First-principles data

MACE-MPA-0 (machine-learned potential) run on NbMnGa in P63/mmc finished: elastic tensor component C44 = 52.32 GPa, Poisson's ratio (Voigt–Reuss–Hill average) = 0.307, longitudinal sound velocity v_l (polycrystalline) = 5.308 km/s, v_t (polycrystal) = 2.801 km/s, θ_D^el = 376.2 K
PBEsol run on VRu8 in I4/mmm finished: calculated E_g = 0.0 eV
PET-OMat-S (machine-learned potential) run on BeZn4S5 in R3m, no. 160 finished: bulk modulus B_0 = 73 GPa
HSE06+D3 run on WSe2 in P-6m2, +1.5% biaxial strain in the (0001) plane (remark: doubtful) finished: electron effective mass = 0.42 mₑ
SevenNet-l3i5 (machine-learned potential) run on Cr2Co3Ir3 in Fmmm, no. 69, +1.5% uniaxial strain parallel to [100] finished: mean atomic volume = 12 Å^3/atom
PET-OMat-S (machine-learned potential) run on V2Fe3Al in P4/mmm finished: formation energy from the elements = -0.3 eV atom⁻¹
GW (G0W0@r2SCAN) run on K2LaNb5O15 in P4/mbm, no. 127, -1.2% equibiaxial strain in (001) finished: calculated direct band gap = 3.603 eV
SevenNet-0 (machine-learned potential) run on Hg2Mg3S4Se in R3m, no. 160 finished: bulk modulus B_0 = 48 GPa
r2SCAN run on ordered MgS0.2Se0.8 in Immm, no. 71 (remark: doubtful) finished: electron effective mass = 0.31 mₑ
rVV10 run on V2Pt2Se5Te3 in P3m1 finished: magnetization M = 0.2 μB per atom
r2SCAN+D3(BJ) run on TaMoS2Se2 in R3m, no. 160 finished: formation energy from the elements = -1.0 eV atom⁻¹
PET-OMat-S (machine-learned potential) run on Ce2YMn4Sn4 in Immm, no. 71 finished: bulk modulus B_0 = 58 GPa
GLLB-SC run on Ga5P3Se3 in Pmm2, no. 25 finished: electron effective mass = 0.22 mₑ
HSE06 run on Ge6SSe3Te2 in P3m1, no. 156 finished: mean atomic volume = 24 Å^3/atom
LDA run on ordered FeAl1.5Ga0.5 in Fd-3m, no. 227, lattice parameters set to Fe2Al3Si values finished: calculated E_g = 0.0 eV
EAM (force field) run on CoW3 in Fm-3m, no. 225 finished: lowest zone-center optical phonon frequency (negative if imaginary) = 176.9 cm-1